Simulation summary

- non-crystalline In–Ga–Zn oxide with [In]:[Ga]:[Zn] = 2:1:1, O atom (bonded to 1 In and 4 Zn at 2.00 to 2.42 Å), defect-free, quenched sample 4: r2SCAN (remark: such values missed their lab check; a learned potential made the glass) ¹⁷O NMR quadrupolar coupling parameter C_Q 1.74 MHz, quadrupolar asymmetry 0.50
- amorphous oxide of Ga and Zn in the atomic ratio 1:2, O atom (of a hydroxyl; neighbours Zn at 2.03 Å (which has 4 O), Zn at 2.12 Å (4 O), Zn at 2.13 Å (4 O); H at 0.972 Å; 0.97 Å from the defect) at interstitial H (charge +1; as a hydroxyl; nearest metals Zn at 2.5 Å, Zn at 2.5 Å, Zn at 2.5 Å, Zn at 2.9 Å and Ga at 2.9 Å): LAK on r2SCAN geometries (remark: such values missed their lab check; a learned potential made the glass) ¹⁷O NMR quadrupolar coupling parameter C_Q -6.46 MHz, quadrupolar asymmetry 0.38
- amorphous InGaZnO4 generated with a cooling rate of 3 K/ps, O atom (bonded to 2 In and 2 Ga; 3.04 Å from the defect) at interstitial H (charge -1; as H on metal; nearest metals Ga at 1.6 Å, Zn at 1.8 Å, Zn at 2.5 Å, Ga at 2.6 Å and Zn at 2.7 Å): LAK on r2SCAN geometries (remark: such values missed their lab check; a learned potential made the glass; usually not the lowest form at this charge; the sign means little, as η is near 1) ¹⁷O NMR quadrupolar coupling parameter C_Q -4.36 MHz
- amorphous Ga2O3, O atom (bonded to 3 Ga; 3.01 Å from the defect) (the higher in coupling of 2 such) at an O vacancy holding two H (charge 0; as two H on metals; the missing O was bonded to 3 Ga; nearest metals Ga at 1.8 Å, Ga at 1.8 Å, Ga at 2.5 Å, Ga at 3.1 Å and Ga at 3.5 Å): HSE06 on r2SCAN geometries (remark: such values missed their lab check; a learned potential made the glass) ¹⁷O NMR quadrupolar coupling parameter C_Q 6.39 MHz
- amorphous oxide of In and Ga in the atomic ratio 3:1, O atom (bonded to 3 In and 1 Ga; 3.18 Å from the defect) at an O vacancy (charge 0; the missing O was bonded to 3 In and 1 Ga; nearest metals Ga at 1.6 Å, In at 1.9 Å, In at 2.4 Å, In at 2.5 Å and In at 3.7 Å): LAK on r2SCAN geometries (remark: such values missed their lab check; a learned potential made the glass; the sign means little, as η is near 1) ¹⁷O NMR quadrupolar coupling parameter C_Q 2.54 MHz
- amorphous oxide of Ga and Zn in the atomic ratio 5:1, O atom (bonded to 3 Ga; 3.48 Å from the defect) at an O vacancy (charge 0; the missing O was bonded to 3 Ga; nearest metals Ga at 1.4 Å, Ga at 1.5 Å, Ga at 2.1 Å, Ga at 3.2 Å and Ga at 3.3 Å): r2SCAN (remark: such values missed their lab check; a learned potential made the glass; the sign means little, as η is near 1) ¹⁷O NMR quadrupolar coupling parameter C_Q 4.00 MHz, quadrupolar asymmetry 0.94
- amorphous Ga-Zn oxide (Ga:Zn = 2:1), O atom (bonded to 1 Ga and 2 Zn at 1.84 to 2.01 Å), defect-free, quenched sample 2: HSE06 on r2SCAN geometries (remark: such values missed their lab check; a learned potential made the glass) ¹⁷O NMR quadrupolar coupling parameter C_Q 4.79 MHz
- amorphous In-Ga-Zn oxide (In:Ga:Zn = 4:2:3), O atom (neighbours Zn at 1.94 Å (which has 4 O), Ga at 2.06 Å (5 O), Zn at 2.12 Å (5 O), In at 2.30 Å (5 O); 3.25 Å from the defect) at an O vacancy (charge 0; the missing O was bonded to 3 In and 1 Zn; nearest metals In at 1.8 Å, Zn at 1.8 Å, In at 2.5 Å, In at 3.1 Å and Zn at 3.6 Å): LAK on r2SCAN geometries (remark: such values missed their lab check; a learned potential made the glass) ¹⁷O NMR quadrupolar coupling parameter C_Q -2.13 MHz, quadrupolar asymmetry 0.42
- amorphous oxide of In and Ga in the atomic ratio 1:2, O atom (bonded to 3 In and 1 Ga; 2.83 Å from the defect) at interstitial H (charge +1; as a hydroxyl; nearest metals Ga at 2.4 Å, In at 2.5 Å, Ga at 2.6 Å, In at 2.7 Å and Ga at 2.8 Å): r2SCAN (remark: such values missed their lab check; a learned potential made the glass) ¹⁷O NMR quadrupolar coupling parameter C_Q 2.93 MHz, quadrupolar asymmetry 0.25
- non-crystalline In–Ga–Zn oxide with [In]:[Ga]:[Zn] = 1:1:4, O atom (bonded to 1 In, 1 Ga and 1 Zn; 2.75 Å from the defect) at an O vacancy (charge 0; the missing O was bonded to 2 Ga and 1 Zn; nearest metals Ga at 1.4 Å, Ga at 1.6 Å, Zn at 1.7 Å, Ga at 3.1 Å and Ga at 3.5 Å): LAK on r2SCAN geometries (remark: such values missed their lab check; a learned potential made the glass) ¹⁷O NMR quadrupolar coupling parameter C_Q 4.47 MHz
- non-crystalline In–Ga–Zn oxide with [In]:[Ga]:[Zn] = 3:1:2, O atom (bonded to 4 In; 3.99 Å from the defect) at an O vacancy (charge 0; the missing O was bonded to 2 In and 1 Ga; nearest metals In at 1.5 Å, In at 1.6 Å, Ga at 2.9 Å, Ga at 3.1 Å and In at 3.4 Å): HSE06 on r2SCAN geometries (remark: such values missed their lab check; a learned potential made the glass; it may ionize in a larger cell; includes a lasting rearrangement of the glass; the sign means little, as η is near 1) ¹⁷O NMR quadrupolar coupling parameter C_Q 1.84 MHz
- non-crystalline In–Ga–Zn oxide with [In]:[Ga]:[Zn] = 1:1:2, O atom (bonded to 1 Ga and 2 Zn; 3.69 Å from the defect) at interstitial H (charge +1; as a hydroxyl; nearest metals Ga at 2.5 Å, Zn at 2.6 Å, Zn at 2.6 Å, Ga at 2.7 Å and In at 2.7 Å): LAK on r2SCAN geometries (remark: such values missed their lab check; a learned potential made the glass; the sign means little, as η is near 1) ¹⁷O NMR quadrupolar coupling parameter C_Q -4.14 MHz
- non-crystalline In–Ga–Zn oxide with [In]:[Ga]:[Zn] = 4:1:1, O atom (bonded to 3 In and 1 Zn at 2.10 to 2.15 Å), defect-free, quenched sample 1: r2SCAN with semicore states (remark: such values missed their lab check; a learned potential made the glass) ¹⁷O NMR quadrupolar coupling parameter C_Q 2.27 MHz
- amorphous In2O3 (a-In2O3), O atom (bonded to 4 In at 2.17 to 2.36 Å), defect-free, quenched sample 4: LAK on r2SCAN geometries (remark: such values missed their lab check; a learned potential made the glass) ¹⁷O NMR quadrupolar coupling parameter C_Q 2.57 MHz
- amorphous oxide of In and Zn in the atomic ratio 1:1, O atom (bonded to 1 In and 2 Zn; 2.82 Å from the defect) at an O vacancy holding two H (charge 0; as two H on metals; the missing O was bonded to 2 In and 1 Zn; nearest metals Zn at 1.9 Å, In at 2.0 Å, In at 2.1 Å, In at 3.1 Å and In at 3.4 Å): LAK on r2SCAN geometries (remark: such values missed their lab check; a learned potential made the glass; includes a lasting rearrangement of the glass) ¹⁷O NMR quadrupolar coupling parameter C_Q 3.39 MHz
- amorphous oxide of In and Zn in the atomic ratio 1:5, O atom (bonded to 1 In and 3 Zn; 3.29 Å from the defect) at an O vacancy (charge 0; the missing O was bonded to 4 Zn; nearest metals Zn at 1.5 Å, Zn at 1.8 Å, Zn at 2.0 Å, Zn at 2.4 Å and Zn at 3.2 Å): r2SCAN (remark: such values missed their lab check; a learned potential made the glass) ¹⁷O NMR quadrupolar coupling parameter C_Q -2.86 MHz, quadrupolar asymmetry 0.84
- non-crystalline In–Ga–Zn oxide with [In]:[Ga]:[Zn] = 5:1:3, O atom (bonded to 2 In and 2 Zn; to 3 In and 2 Zn without the defect; 2.62 Å from the defect) at an O vacancy holding two H (charge +2; as one H on metal and a hydroxyl; the missing O was bonded to 3 In and 1 Zn; nearest metals In at 2.0 Å, In at 2.5 Å, In at 2.6 Å, Zn at 2.6 Å and In at 3.6 Å): r2SCAN (remark: such values missed their lab check; a learned potential made the glass) ¹⁷O NMR quadrupolar coupling parameter C_Q -2.08 MHz, quadrupolar asymmetry 0.51
- non-crystalline In–Ga–Zn oxide with [In]:[Ga]:[Zn] = 5:1:6, O atom (bonded to 2 In and 1 Ga; to 3 In and 1 Ga without the defect; 3.43 Å from the defect) at interstitial H (charge -1; as H on metal; nearest metals In at 1.9 Å, Zn at 1.9 Å, Zn at 2.4 Å, In at 2.5 Å and Ga at 3.2 Å): r2SCAN (remark: such values missed their lab check; a learned potential made the glass; usually not the lowest form at this charge) ¹⁷O NMR quadrupolar coupling parameter C_Q -3.62 MHz, quadrupolar asymmetry 0.57
- amorphous oxide of Ga and Zn in the atomic ratio 1:5, O atom (bonded to 4 Zn; 3.56 Å from the defect) at interstitial H (charge +1; as a hydroxyl; nearest metals Zn at 2.4 Å, Zn at 2.4 Å, Zn at 2.6 Å, Zn at 2.8 Å and Zn at 2.8 Å): HSE06 on r2SCAN geometries (remark: such values missed their lab check; a learned potential made the glass; includes a lasting rearrangement of the glass) ¹⁷O NMR quadrupolar coupling parameter C_Q -4.06 MHz
- amorphous In-Ga-Zn oxide (In:Ga:Zn = 3:1:1), O atom (of a hydroxyl; neighbours Ga at 2.15 Å (which has 5 O), In at 2.16 Å (5 O); H at 0.967 Å; 0.97 Å from the defect) at interstitial H (charge +1; as a hydroxyl; nearest metals Ga at 2.6 Å, In at 2.6 Å, In at 2.6 Å, In at 3.0 Å and Zn at 3.2 Å): r2SCAN (remark: such values missed their lab check; a learned potential made the glass) ¹⁷O NMR quadrupolar coupling parameter C_Q -6.78 MHz, quadrupolar asymmetry 0.46
- amorphous In-Ga-Zn oxide (In:Ga:Zn = 1:3:2), O atom (bonded to 1 In, 1 Ga and 2 Zn at 1.79 to 2.41 Å), defect-free, quenched sample 5: r2SCAN with semicore states (remark: such values missed their lab check; a learned potential made the glass) ¹⁷O NMR quadrupolar coupling parameter C_Q -3.42 MHz
- non-crystalline In–Ga–Zn oxide with [In]:[Ga]:[Zn] = 1:4:1, O atom (bonded to 2 In and 2 Ga; 4.00 Å from the defect) at interstitial H (charge -1; as a hydroxyl; nearest metals Ga at 2.4 Å, Ga at 2.4 Å, Ga at 2.4 Å, Ga at 2.5 Å and Ga at 2.8 Å): LAK on r2SCAN geometries (remark: such values missed their lab check; a learned potential made the glass; it may ionize in a larger cell; metals trap two of the electrons, and in HSE06 such forms are almost never as stable as charge +1) ¹⁷O NMR quadrupolar coupling parameter C_Q -2.83 MHz
- amorphous oxide of In and Zn in the atomic ratio 5:1, O atom (bonded to 3 In at 2.10 to 2.17 Å), defect-free, quenched sample 2: LAK on r2SCAN geometries (remark: such values missed their lab check; a learned potential made the glass) ¹⁷O NMR quadrupolar coupling parameter C_Q 5.58 MHz
- non-crystalline In–Ga–Zn oxide with [In]:[Ga]:[Zn] = 1:2:1, O atom (bonded to 2 Ga and 1 Zn at 1.85 to 1.96 Å), defect-free, quenched sample 3: LAK on r2SCAN geometries (remark: such values missed their lab check; a learned potential made the glass) ¹⁷O NMR quadrupolar coupling parameter C_Q 5.79 MHz
- amorphous oxide of Ga and Zn in the atomic ratio 1:1, O atom (bonded to 2 Ga and 1 Zn; 3.01 Å from the defect) at interstitial H (charge -1; as H on metal; nearest metals Zn at 1.7 Å, Zn at 1.8 Å, Ga at 2.5 Å, Zn at 3.1 Å and Ga at 3.3 Å): LAK on r2SCAN geometries (remark: such values missed their lab check; a learned potential made the glass; usually not the lowest form at this charge) ¹⁷O NMR quadrupolar coupling parameter C_Q 5.59 MHz
- amorphous In-Ga oxide (In:Ga = 1:5), O atom (bonded to 1 In and 2 Ga; 2.67 Å from the defect) at an O vacancy holding one H (charge +1; as H on metal; the missing O was bonded to 3 Ga; nearest metals Ga at 1.8 Å, Ga at 1.8 Å, Ga at 2.2 Å, Ga at 3.5 Å and Ga at 3.9 Å): HSE06 on r2SCAN geometries (remark: such values missed their lab check; a learned potential made the glass) ¹⁷O NMR quadrupolar coupling parameter C_Q 5.87 MHz